At the PBEsol ΔSCF on r2SCAN+rVV10 geometries level, a surface Hf atom (bonded to 6 O, and to O of the adsorbate; 0.8 Å below the adsorbate-free surface's top heavy atom) beside adsorbed atomic O on clean monoclinic HfO2(-111) surface (θ = 0.76 nm⁻²) (remark: its lab check passed, but had no case like this; its calibration, in a metal, may not carry over; less sure for a transition metal in a compound) shows a core-level Hf 4f7/2 binding energy (from the vacuum level of the adsorbate-free surface, calibrated to one measured line) of 21.16 eV.